DFT results

PET-OMat-S (machine-learned potential) predicts that the (100) surface of monoclinic Hf₂PdSi₂ [C2/m, #12] (13.4 Å thick) has a specific surface energy of 1.9 J/m2.
DFT (LDA) predicts that Cl substituting for Se (next to 1 Sn and 2 W) in a sheet of W2SnS4Se2 (25% Cl) (remark: doubtful) has a work function Φ of 5.3 eV.
DFT (r2SCAN) predicts that the V_{Zn} (q = 0) defect (next to 3 S and 1 Se) in orthorhombic CdZn₃S₃Se [Pma2, #28] (32-atom supercell) (remark: doubtful: the moment doesn't fit the electron count, so bands are partly filled on this k-mesh) has a total spin moment per cell of 0.894 μ_B and a largest local magnetic moment (spin contribution) of 0.234 μ_B.
DFT-PBEsol predicts that orthorhombic Fe₉Al₂Ga [Immm, #71] has a formation energy from the elements of -0.2 eV/atom.
MACE-MPA-0 (machine-learned potential) gives Ag3AuHg2O8 [P-1] a formation energy from the elements of -0.2 eV/atom.
DFT-PBEsol gives a (112̄0)-oriented film of molybdenum hemicarbide (Mo₂C) (≈10 Å thick, Mo → Ti substitution at the outermost Mo sites) an avg. NN distance rNN of 2.067 angstrom, a thickness excluding van der Waals radii of 8.795 angstrom and a nearest-neighbor distance between a substituted site and the rest of the film of 2.041 angstrom.
r2SCAN+rVV10 predicts that the (100) surface of SrBe2N2 [I4/mcm] (11.2 Å film) has a specific surface energy of 2.4 J/m2.
DFT (r2SCAN) predicts that Ga substituting for In (site 1 of 6) in In3P2Sb [Cm] (1 in 18) has a substitution energy E_sub of 0.1 eV.
hybrid DFT (HSE06) gives a (001) film of Co2Ni (about 10 Å thick ({100} on the underlying cubic axes), with Fe for the outermost Co) a work function Φ of 4.5 eV.
DFT-PBEsol predicts that the Fe_{Mn} defect in orthorhombic Cs₂LiMnO₄ [Cmc2₁, #36] (1 out of 4) has a total spin moment per cell of 9 μ_B and a largest local magnetic moment (spin contribution) of 2.003 μ_B.
MACE-MPA-0 (machine-learned potential) gives a neutral Cu-on-Ge antisite in BaYCu2Ge2 [P-3m1] (24-atom cell, from the pure elements) an E_f of 1.3 eV.
hybrid DFT (HSE06) gives rhombohedral Pb₇S₆Te [R3̄m, #166] a computed largest spacing between adjacent energy levels near the Fermi level of 0.860 eV and a computed E_gap (HOMO-LUMO) of 0.860 eV.
PET-OMat-S (machine-learned potential) predicts that hexagonal ZrCrGe [P6̄2m, #189] has a V/N of 17 Å3/atom.
DFT-PBEsol gives the (100) surface of Zr2Ge [I4/mmm] (5.8 Å film) a computed band-gap energy of 0.0 eV.
PET-MAD-S 1.6 (machine-learned potential) predicts that the (100) surface of orthorhombic FrCuO [Cmcm, #63] (12.2 Å thick) has a specific surface energy of 0.2 J/m2.
vdW-DF-cx predicts that the (110) surface of Heusler MnFe₂Al [Fm3̄m, #225] (4.0 Å thick) (remark: not the ground state) has a work function Φ of 4.6 eV.
HISS predicts that the (010) surface of monoclinic GaAl₄PAs₄ [Cm, #8] (8.0 Å thick) has a computed band-gap energy of 2.2 eV.
hybrid DFT (HSE06) gives the (100) surface of tetragonal Sc₃GeN [P4/mbm, #127] (6.1 Å thick) (remark: doubtful: it includes the strain energy of another functional's geometry) a specific surface energy of 1.3 J/m2.
HSE03 gives the (0001) surface of rhombohedral Co₃Al₄ [R3̄m, #166] (6.4 Å thick) (remark: doubtful: it includes the strain energy of another functional's geometry) a specific surface energy of 1.8 J/m2.
PET-OMat-S (machine-learned potential) gives the In_{Pd} defect (site 2 of 4) in tetragonal YV₂Pd₉ [P4/mmm, #123] (1 out of 18) a substitution energy E_sub of -0.1 eV.
hybrid DFT (HSE06) gives Sc3GaAl2P6 [C222] a formation energy from the elements of -0.8 eV/atom.
hybrid DFT (HSE06) gives the Ni_{Au} defect (4-fold site) in orthorhombic BaAu₂GaSi [Cmme, #67] (1 out of 12) an electronic density of states near the Fermi level (within about 0.4 eV) of 0.421 states/eV per atom.
DFT-PBEsol gives the (010) surface of Ba2CaIn2Sb4 [C2/m] (7.7 Å film) a work function Φ of 3.6 eV.
DFT-PBEsol gives a (10-10) film of MgPdGa (about 8 Å thick (on the ordered crystal's own axes), with In for the outermost Ga) a work function Φ of 4.2 eV.
DFT-PBEsol predicts that the (11-20) surface of CaZnSbH [R-3m] (4.3 Å film) has an EA of 3.2 eV.
PET-OMAD-S (machine-learned potential) predicts that a neutral Zn-on-Hg antisite (site 1 of 2) in HgZnSe2 [P1] (32-atom cell, from the pure elements) has an E_f of -0.9 eV.
DFT-PBEsol gives tetragonal WRhNi₆ [I4/mmm, #139] a V/N of 11 Å3/atom.
DFT (LDA) predicts that the (100) surface of tetragonal VGa₃ [I4/mmm, #139] (3.7 Å thick) has a work function Φ of 4.5 eV.
optPBE-vdW gives the La_{Zn} (q = 0) defect in orthorhombic La₃ZnO [Imma, #74] (30-atom supercell, referenced to the pure elements) (remark: doubtful: it includes the strain energy of another functional's geometry) an E_f of 1.2 eV.
DFT-PBEsol gives Li substituting for Ge in MnCo2Ge [Fm-3m] (1 in 8) a substitution energy E_sub of 1.5 eV.
DFT (r2SCAN) predicts that the V_{Nb} (q = 0) defect in monoclinic KAl₂NbO₆ [C2/c, #15] (40-atom supercell) has a total spin moment per cell of 5 μ_B and a largest local magnetic moment (spin contribution) of 0.950 μ_B.
DFT-PBEsol gives Gd2ZrO5 [Cmcm] a vt (polycrystal) of 2.596 km/s and a Debye temperature (elastic) of 346.5 K.